DFT results

amorphous indium zinc oxide (In₀.₉Zn₀.₁O₁.₄₅); r2SCAN+rVV10 (remark: a learned potential made the glass); 300 K min. thermal conductivity (Cahill-Pohl): 0.82 W/m-K; Cahill–Pohl κ_min(T → ∞): 0.90 W/m-K; longitudinal sound velocity vl: 4.58 km/s; transverse elastic wave velocity: 2.29 km/s
a-Si₀.₅₅B₀.₃₆Zr₀.₀₉Ox; r2SCAN+rVV10 (remark: a learned potential made the glass); 300 K min. thermal conductivity (Cahill-Pohl): 0.89 W/m-K; Cahill–Pohl κ_min(T → ∞): 0.99 W/m-K; longitudinal sound velocity vl: 4.82 km/s; transverse elastic wave velocity: 2.86 km/s
a-Ga₀.₅₃Zn₀.₃₃W₀.₁₄Ox; r2SCAN+rVV10 (remark: a learned potential made the glass); 300 K min. thermal conductivity (Cahill-Pohl): 0.86 W/m-K; Cahill–Pohl κ_min(T → ∞): 0.95 W/m-K; longitudinal sound velocity vl: 4.48 km/s; transverse elastic wave velocity: 2.38 km/s
amorphous La43Al22Hf18Zr17 oxynitride with 46% N; r2SCAN+rVV10 (remark: a learned potential made the glass); 300 K min. thermal conductivity (Cahill-Pohl): 0.83 W/m-K; Cahill–Pohl κ_min(T → ∞): 0.91 W/m-K; longitudinal sound velocity vl: 4.95 km/s; transverse elastic wave velocity: 2.54 km/s
a-Si-Ca-O-N (cation ratio Si:Ca = 89:11, N/(N+O) = 0.59); r2SCAN+rVV10 (remark: a learned potential made the glass); 300 K min. thermal conductivity (Cahill-Pohl): 1.4 W/m-K; Cahill–Pohl κ_min(T → ∞): 1.9 W/m-K; longitudinal sound velocity vl: 8.28 km/s; transverse elastic wave velocity: 4.79 km/s
amorphous silicon-nitrogen (95 at.% Si and 5 at.% N, density 2.297 g/cm³); r2SCAN+rVV10 (remark: a learned potential made the glass); 300 K min. thermal conductivity (Cahill-Pohl): 1.1 W/m-K; Cahill–Pohl κ_min(T → ∞): 1.3 W/m-K; longitudinal sound velocity vl: 7.77 km/s; transverse elastic wave velocity: 4.56 km/s
amorphous silicon-boron (66 at.% Si and 34 at.% B, density 2.258 g/cm³); r2SCAN+rVV10 (remark: a learned potential made the glass); 300 K min. thermal conductivity (Cahill-Pohl): 1.2 W/m-K; Cahill–Pohl κ_min(T → ∞): 1.5 W/m-K; longitudinal sound velocity vl: 8.15 km/s; transverse elastic wave velocity: 4.88 km/s
a-La-Hf-O-N (cation ratio La:Hf = 58:42, N/(N+O) = 0.3); r2SCAN+rVV10 (remark: a learned potential made the glass); 300 K min. thermal conductivity (Cahill-Pohl): 0.73 W/m-K; Cahill–Pohl κ_min(T → ∞): 0.78 W/m-K; longitudinal sound velocity vl: 4.44 km/s; transverse elastic wave velocity: 2.25 km/s
a-B₀.₆₉Ca₀.₃₁Ox; r2SCAN+rVV10 (remark: a learned potential made the glass); 300 K min. thermal conductivity (Cahill-Pohl): 1.1 W/m-K; Cahill–Pohl κ_min(T → ∞): 1.3 W/m-K; longitudinal sound velocity vl: 5.79 km/s; transverse elastic wave velocity: 3.01 km/s
a-Ge–Sb–Se (19 at.% Ge, 17 at.% Sb and 64 at.% Se); r2SCAN+rVV10 (remark: a learned potential made the glass; its conductivities tend to be high); 300 K min. thermal conductivity (Cahill-Pohl): 0.24 W/m-K; Cahill–Pohl κ_min(T → ∞): 0.25 W/m-K; longitudinal sound velocity vl: 2.11 km/s; transverse elastic wave velocity: 1.13 km/s
amorphous Si66Al34 oxynitride with 35% N; r2SCAN+rVV10 (remark: a learned potential made the glass); 300 K min. thermal conductivity (Cahill-Pohl): 1.4 W/m-K; Cahill–Pohl κ_min(T → ∞): 1.8 W/m-K; longitudinal sound velocity vl: 8.03 km/s; transverse elastic wave velocity: 4.57 km/s
a-Hf-Lu-O-N (cation ratio Hf:Lu = 84:16, N/(N+O) = 0.5); r2SCAN+rVV10 (remark: a learned potential made the glass); 300 K min. thermal conductivity (Cahill-Pohl): 0.88 W/m-K; Cahill–Pohl κ_min(T → ∞): 0.97 W/m-K; longitudinal sound velocity vl: 4.67 km/s; transverse elastic wave velocity: 2.44 km/s
a-Ge–Si–Se (14 at.% Ge, 23 at.% Si and 63 at.% Se); r2SCAN+rVV10 (remark: a learned potential made the glass; its conductivities tend to be high); 300 K min. thermal conductivity (Cahill-Pohl): 0.26 W/m-K; Cahill–Pohl κ_min(T → ∞): 0.26 W/m-K; longitudinal sound velocity vl: 2.26 km/s; transverse elastic wave velocity: 1.21 km/s
a-Ge–Sb–Se (31 at.% Ge, 7 at.% Sb and 62 at.% Se); r2SCAN+rVV10 (remark: a learned potential made the glass; its conductivities tend to be high); 300 K min. thermal conductivity (Cahill-Pohl): 0.27 W/m-K; Cahill–Pohl κ_min(T → ∞): 0.27 W/m-K; longitudinal sound velocity vl: 2.26 km/s; transverse elastic wave velocity: 1.25 km/s
amorphous Li₂O/TiO₂-doped TeO₂ (15 mol% Li₂O and 5 mol% TiO₂); r2SCAN+rVV10 (remark: a learned potential made the glass); 300 K min. thermal conductivity (Cahill-Pohl): 0.60 W/m-K; Cahill–Pohl κ_min(T → ∞): 0.63 W/m-K; longitudinal sound velocity vl: 3.26 km/s; transverse elastic wave velocity: 1.83 km/s
a-Sn₀.₇₁Zn₀.₂₂Ga₀.₀₇Ox; r2SCAN+rVV10 (remark: a learned potential made the glass); 300 K min. thermal conductivity (Cahill-Pohl): 0.97 W/m-K; Cahill–Pohl κ_min(T → ∞): 1.1 W/m-K; longitudinal sound velocity vl: 5.23 km/s; transverse elastic wave velocity: 2.72 km/s